Computed values

Formula & System & Method & Remark & Result \\
\hline
gaseous SnCl2(NMe2)2 & name: dichlorobis(dimethylamido)tin & r2SCAN-D4//ωB97X-D3(BJ) & not checked against measurements & vertical ionization energy 7.91 eV; adiabatic ionization energy 7.58 eV; adiabatic electron affinity 1.74 eV; anion vertical detachment energy 2.62 eV \\
*Al(CH$_{3}$)F$_{2}$ → *AlF$_{2}$ + *CH$_{3}$ on the Al-terminated (110) facet of Al$_{3}$Ti & - & harmonic transition-state theory on RPBE//rev-vdW-DF2 & - & log10 of the forward rate constant in s⁻¹ (200 °C) 7.2; log10 of the forward rate constant in s⁻¹ (300 °C) 8.1; log10 of the forward rate constant in s⁻¹ (400 °C) 8.8; log10 of the backward rate constant in s⁻¹ (300 °C, per site at unit coverages) 11.5; log10 of the reaction probability per collision from the gas (300 °C) 0.0 \\
amorphous Si$_{3}$N$_{4}$ with 4.3 NH$_{2}$ and 4.3 NH per 100 Å² of surface & reaction NH2* + MeSH → SMe* + NH3 (MeSH = methanethiol), A = 1.16 nm², P = 10 Pa & transition-state theory on rev-vdW-DF2//r2SCAN+rVV10 & this method missed its lab check on sticking probabilities; its edge-sharing tetrahedra may be unusually reactive; one patch of a glass that a learned potential made; the slab has a lower form & log10 of the net rate per site in s⁻¹, ignoring competing reactions (150 °C) -6.9; log10 of the net rate per site in s⁻¹, ignoring competing reactions (250 °C) -5.6; log10 of the net rate per site in s⁻¹, ignoring competing reactions (350 °C) -4.7; log10 of the net rate per site in s⁻¹, ignoring competing reactions (450 °C) -4.0 \\
the aqueous cleavage of the Si-O bond of Si(OH)2-O in the ring Si(OH)2O(Si(OH)2O) (a cluster model of strained SiO2) by acid hydrolysis with H3O⁺ & 3 further explicit waters, etchant at 1 mol/L, associative path & ωB97M-V/C-PCM//B3LYP-D4 & this method missed its lab check; the vibrations don't confirm a saddle; probably too high, as the hydronium must stay beside the bond & Gibbs energy of the second transition state relative to the separated reactants (Si-O breaks and 2 H transfers, 25 °C) 54.0 kJ/mol \\
O at the Cu/TaN coincidence phase boundary, (111) plane of Cu against the Ta-terminated (0001) plane of WC-type TaN & A = 0.66 nm² per solute, coincidence lattice of 4:3 surface meshes, azimuthal rotation 30°, TaN strained by -0.6% and -0.6% & r²SCAN & not checked against measurements; an idealized interface, with no sites tried inside the TaN; the host has moments that may be an artifact; the conductor would break within itself first & free-surface segregation energy from an interstitial site in bulk Cu (negative if bound) (solute on the Cu fracture surface) -1.88 eV \\
vacuum-separated HfO$_{2}$ (100) slab containing 4 cation planes and constructed from the non-centrosymmetric orthorhombic structure (space group Pca2_1) & without surface passivation, polar axis along [001] & LDA on r2SCAN+rVV10 geometries & not checked against measurements & surface energy (mean of both faces) 1.88 J/m²; energy relative to the bulk monoclinic (P21/c) phase 789.7 meV per cation; energy of the crystal that it was cut from relative to the bulk monoclinic (P21/c) phase 48.6 meV per cation; magnitude of the difference between its faces' vacuum levels 0.00 eV \\
wurtzite-type AlN containing O at 6.25% of anion sites and charge-balancing cation vacancies at 2.08% of cation sites & (0001) film at +2% biaxial strain, Al47N45O3 cell, single domain & r2SCAN+rVV10 & - & clamped-ion piezoelectric constant e33 -0.32 C/m²; internal-strain part of the piezoelectric constant e33 2.20 C/m²; clamped-ion elastic constant C33 421 GPa \\
amorphous indium gallium zinc oxide with an atomic ratio of In:Ga:Zn = 3:1:1 & In atom (neighbours O at 2.07, 2.14, 2.14, 2.21 and 2.27 Å; nearest metal Ga at 2.98 Å; 2.26 Å from the defect) at an O vacancy (charge +1; the missing O was bonded to 3 In and 1 Zn; nearest metals In at 2.1 Å, In at 2.3 Å, Zn at 2.6 Å, In at 2.7 Å and Zn at 2.9 Å) & r²SCAN & a learned potential made the glass; it may ionize in a larger cell; this form is never the stable one in HSE06 & net s spin on the atom (in its PAW sphere) 0.033 electrons; net p spin on the atom (in its PAW sphere) 0.016 electrons; net d spin on the atom (in its PAW sphere) 0.003 electrons \\
α-cristobalite SiO2(101) with 4.9 single silanols per nm² & etch step (*O)3Si(NH2) + HF(g) + H2O(g) → (*O)2SiF(NH2) + *OH + H2O(g) (HF breaking the Si-O back bond, with H2O as the proton's relay), 1.63 nm² cell & r2SCAN+rVV10 & - & highest occupied level of the slab (before the step, relative to vacuum) -7.46 eV; lowest unoccupied level of the slab (before the step, relative to vacuum) -1.41 eV; highest occupied level of the slab (after the step, with any gaseous product gone, relative to vacuum) -7.64 eV; lowest unoccupied level of the slab (after the step, with any gaseous product gone, relative to vacuum) -1.40 eV \\
4-layer stack of BN in Ab Ca Ab Ba stacking & anion positions in capital letters, lowest atomic plane first & LDA & not checked against measurements & lattice constant (fixed at the lone layer's) 2.489 Å; electrostatic potential step (vacuum above minus below) -1.2 mV; out-of-plane 2D polarization (positive upward) -0.011 pC/m \\
a free-standing (210) film of 6 cation layers cut from brookite (Pbca) TiO2 & indexed on a 9.2 × 5.4 × 5.1 Å cell, bare & r2SCAN+rVV10 & not checked against measurements & effective coordination number in cation layer 1 (counted from the surface, mean of both faces) 5.1; effective coordination number in cation layer 2 (counted from the surface, mean of both faces) 5.8; effective coordination number in cation layer 3 (counted from the surface, mean of both faces) 5.8 \\
layer of (001)-oriented m-HfO$_{2}$ with an amorphous SiO$_{2}$ underlayer & Hf atom (bonded to 7 O at 2.04 to 2.21 Å; 3.4 Å from the defect's centre; 4.1 Å into the monoclinic HfO2 from the interface) at interstitial H (charge +1; 4.8 Å into the monoclinic HfO2 from the interface) in a stack & PBEsol ΔSCF on HSE06 geometries & atoms' shifts narrowly missed their lab check; one small model of the interface; the frozen core made Hf's shifts 21% too large in test molecules & core-level Hf 4f binding-energy shift (relative to the same atom without the defect) 0.19 eV; initial-state part of the Hf 4f shift (relative to the same atom without the defect) 0.20 eV; final-state (screening) part of the Hf 4f shift (relative to the same atom without the defect) -0.01 eV \\